When hafnium-site lutetium (LuHf) in m-hafnia (charge -1, atom: Hf with 7 O at 2.03 to 2.25 Å, 3.3 Å from the defect) is calculated with r²SCAN, the ground-state Bader charge of Hf is 2.65 e and the change in Hf Bader charge relative to the perfect crystal is -0.01 e.